DFT results

Crystal  Space group  System  Theory  Remark  Result
AlN(0001), with OH on three in four of the top Al atoms and H2O on the rest  -  band of the O-H stretch of OH bonded to Al (one mode per cell), 1.0 nm² cell  rev-vdW-DF2  the slab has an unscreened polarization field  mean length of the bonds involved in the stretch 0.973 angstrom
Be-Zr co-doped wurtzite GaN with 8.33% Be and 8.33% Zr on the cation sites  -  zero stress, single Ga40Be4Zr4N48 SQS, lowest-energy unconstrained switching path found, 48 f.u. reversed  DFT (LDA)  not checked against measurements  ferroelectric switching barrier 102.7 meV per formula unit
Si(100)-(2×1):OH,H (1 OH + 1 H per dimer, all OH on one side of the row)  -  reaction O-H* + O-Ta(NMe2)4* → (O)2Ta(NMe2)3* + HNMe2 (later ligand exchange; following O-H* + Ta(NMe2)5 → O-Ta(NMe2)4* + HNMe2; the grafted Ta is bonded to one O of the surface), 1.18 nm² surface cell  HSE06-D3(BJ)//r2SCAN+rVV10 with a ωB97M-V cluster correction  r2SCAN+rVV10 missed its lab check on barriers; may be largely strain  reaction barrier 0.37 eV; E_a,rev (from adsorbed products) 0.96 eV; overall energy barrier including desorption (largest rise from any state to a subsequent one) 0.47 eV
Si (Fd-3m) with Mg on 1.56% of the Si sites (7.7×10²⁰ cm⁻³)  -  periodic array of neutral dopants, at the undoped r2SCAN lattice, no spin-orbit coupling  LAK on r2SCAN geometries  not checked against measurements; its carriers are neither clearly free nor bound  dopant-induced CB edge shift (host-core reference) 0.067 eV; fraction of spectral weight preserved at the conduction band edge 96 %; Mg character of the CBM 0.5 %; CBM exchange splitting ΔE_ex (minority − majority) 0.021 eV
isolated Pd adatom on Rh(110)  -  -  transition-state theory on RPBE with PBEsol's prefactor  the same calculation in r2SCAN+rVV10 missed its lab check on barriers  hopping rate per path in the easiest direction at 25 °C 5300 s⁻¹; hopping rate per path in the easiest direction at 100 °C 280000 s⁻¹; hopping rate per path in the easiest direction at 250 °C 2.5e+07 s⁻¹; hopping rate per path in the easiest direction at 400 °C 3.1e+08 s⁻¹
baddeleyite (zirconium dioxide)  -  Cl–Si defect pair (Cl_O–Si_Zr), charge -1, at a 3-fold site of O, C1 symmetry, atom: the defect's Si, with 3 O as neighbours  DFT-r2SCAN  -  Einstein wavenumber ν̃_E in the stiffest direction with the remaining atoms held fixed 534 1/cm; Einstein wavenumber along the intermediate principal axis (all other atoms fixed) 478 1/cm; single-atom vibrational frequency in the softest direction with all other atoms frozen 425 1/cm
monoclinic hafnia  -  In–In defect pair (In_Hf–In_Hf), charge 0, atom: In with 7 O at 2.09 to 2.42 Å, part of the defect  r2SCAN ΔSCF  such values missed their lab check, which had only other elements  In 3d binding energy minus that of indium substituting for hafnium in charge state -1 0.58 eV; initial-state term of ΔE_B(In 3d) (reference: In on the Hf site, defect charge -1) 0.58 eV; final-state relaxation contribution to the In 3d BE shift (reference: In on the Hf sublattice at charge -1) 0.00 eV
Ag  Fm-3m  free-standing 0.71 nm thick (111) film, 3 atomic layers, with 6.9 O atoms/nm² adsorbed in an ordered layer on the top face  PBEsol on rescaled r2SCAN geometries  this method missed its lab check on elements' work functions  (Φ_top + Φ_bottom)/2 5.57 eV
monoclinic gallium(III) oxide  -  F–Mg defect pair (F_O–Mg_Ga), charge +1, spin 1/2, on the O site with 3 Ga at a mean 1.91 Å and the Ga site with 6 O at a mean 2.00 Å, about C1 symmetry, nucleus: Ga with 4 O at 1.80 to 1.92 Å, 1.92 Å from the atom with the most spin  DD-PBE0 on HSE06 geometries  -  C_Q(⁶⁹Ga) 34.1 MHz; ∫(ρ↑ − ρ↓) dV over the atom's Voronoi cell -0.005 electrons
bare rutile GeO2(110)  -  etch step *GeF + HF(g) → *GeF-F + H (on 1 O) (HF splitting its H-F bond; once the site has reacted with 1 HF), 1.07 nm² cell  r2SCAN+rVV10  other bonds change too; sensitive to the slab's thickness; so low a frequency is only rough  lower bound for the imaginary wavenumber at the transition state 149 1/cm
LiF (100) surface  -  ligand transfer F* + Si(CH3)3(OCH3) → OCH3* + SiF(CH3)3, which hands OCH3 to a top Li atom (originally bonded to 5 F), surface unit cell of 1.18 nm²  HSE06-D3(BJ)//r2SCAN+rVV10  not checked against measurements; a surface atom is also pulled from its site; the product has a lower form  net reaction energy including product desorption, relative to the separated reactants 2.45 eV; product desorption energy 1.24 eV
wurtzite GaN  P63mc  As on N's site next to Fe on Ga's site, charge -1, spin 2, about C1 symmetry, nucleus: N with 4 Ga at 1.95 to 1.98 Å, 2.69 Å from the atom with the most spin  PBEsol on HSE06 geometries  -  isotropic hyperfine parameter A_iso of ¹⁴N 6.44 MHz; dipolar hyperfine coupling T of ¹⁴N (A∥ = A_iso + 2T) 0.44 MHz; ¹⁴N quadrupole coupling constant e²qQ/h -0.17 MHz; ∫(ρ↑ − ρ↓) dV over the atom's Voronoi cell 0.039 electrons
a-InGaZnO4 (low density, 5.24 g/cc)  -  O atom (of a hydroxyl; neighbours Zn at 1.90 Å (which has 4 O), In at 2.14 Å (5 O); H at 0.972 Å; 0.97 Å from the defect) at interstitial H (charge +1; as a hydroxyl; nearest metals Zn at 2.5 Å, In at 2.7 Å, Zn at 3.0 Å, Zn at 3.1 Å and Ga at 3.4 Å)  LAK ΔSCF on r2SCAN geometries  a learned potential made the glass; includes a lasting rearrangement of the glass; without the cell's charged background, about 0.2 eV higher per unit of positive charge  O 1s core-level binding energy shift relative to the O average in the defect-free film 1.08 eV
interstitial H near the SiO2/Si(001) interface under 1.5% biaxial tensile strain  -  site in a-SiO2 at 1.2 Å from interface no. 1, bound to 1 Si in the +1 state and to 1 H in the -1 state  DFT-r2SCAN  one site in one model; shallow levels aren't counted; includes a wider rearrangement of the stack  Fermi-level-independent charge state within the band gap of Si 1 e
α-cristobalite SiO2(101), 2.4 nm⁻² OSiMe3 + 2.4 nm⁻² OH  -  one impact of a neutral 25 eV Ar atom, along the surface normal, aiming point 0.1 Å from the uppermost Si atom, trajectory missing H 2.2 Å above the top by 0.87 Å and C 1.2 Å above the top by 1.28 Å, 0 K slab, depth d > 0 below the host's highest atom, d < 0 above it  r2SCAN molecular dynamics  the total energy wasn't well conserved; one trajectory, not a mean  potential energy change ΔV at 251.2 fs along the trajectory 11.50 eV; potential energy change ΔV at 373.1 fs along the trajectory 9.59 eV
amorphous 2:3:1 indium-gallium-zinc oxide  -  O atom (neighbours Ga at 1.84 Å (which has 4 O), In at 2.02 Å (4 O), In at 2.08 Å (5 O); 2.44 Å from the defect) at an O vacancy holding one H (charge +1; as H on metal; the missing O was bonded to 3 In and 1 Ga; nearest metals In at 2.3 Å, In at 2.4 Å, Ga at 2.4 Å, In at 2.5 Å and Ga at 2.8 Å)  DFT-r2SCAN  not checked against measurements; a learned potential made the glass; without the cell's charged background, about 0.2 eV higher per unit of positive charge; with the core hole its sign may differ  O 1s BE shift (initial state only) vs. mean O BE of the defect-free film 0.49 eV; initial-state oxygen 1s core-electron binding energy minus that of the same atom without the defect 0.63 eV